With transition-state theory on r²SCAN+rVV10, we obtain for the ligand transfer F* + Hhfac → hfac* + HF, which hands hfac to a top Si atom (originally bonded to 3 N and 1 F) on β-Si₃N₄(0001) slab whose surface carries 6.0 F atoms and 6.0 NH species per nm² (1.50 nm^2 surface supercell) (remark: this method missed its lab check on barriers) a log10 of the surface reaction rate constant in s⁻¹ at 150 °C, from the adsorbed state of -12.6, a log10 of the surface reaction rate constant in s⁻¹ at 250 °C, from the adsorbed state of -7.8 and a log10 of the surface reaction rate constant in s⁻¹ at 350 °C, from the adsorbed state of -4.6. With transition-state theory on RPBE//r²SCAN+rVV10, we obtain for the reaction O-AlMe2* + tBuOH → O-AlMe(OtBu)* + CH4 (co-reactant's ligand exchange; following O-H* + AlMe3 → O-AlMe2* + CH4; the grafted Al is bonded to one O and one OH of the surface) on α-cristobalite SiO2(101) with 4.9 single silanols per nm² (1.63 nm² cell) (remark: r2SCAN+rVV10 missed its lab check on barriers) a base-10 logarithm of the forward reaction rate constant (s⁻¹) from the adsorbed complex at 100 °C of 3.4, a base-10 logarithm of the forward reaction rate constant (s⁻¹) from the adsorbed complex at 200 °C of 5.3, a base-10 logarithm of the forward reaction rate constant (s⁻¹) from the adsorbed complex at 300 °C of 6.6 and a base-10 logarithm of the forward reaction rate constant (s⁻¹) from the adsorbed complex at 400 °C of 7.5. Calculations on the reaction SiCl4(g) → SiCl3* + Cl* (dissociative adsorption) at neighbouring atoms of two dimers in one row (bare Si and bare Si) on otherwise H-saturated Si(001)(2×1) (periodic surface cell, 2.36 nm²) with transition-state theory on HSE06-D3(BJ)//r²SCAN+rVV10 (remark: r2SCAN+rVV10 missed its lab check on barriers) yield a log10 of the surface reaction rate constant in s⁻¹, starting from the adsorbed state, at 800 °C of 10.2 and a log10 of the surface reaction rate constant in s⁻¹, starting from the adsorbed state, at 1000 °C of 10.6.